DFT results

| Crystal | Symmetry | Method | Remark | Energy of mixing ΔE_mix (reference states: LaCuSi3 and LaOsSi3, both in space group I4mm) [meV per atom] |
|---|---|---|---|---|
| La2CuOsSi6 | Amm2, orthorhombic | DFT (LDA) | doubtful: it includes the strain energy of another functional's geometry | -21.25 |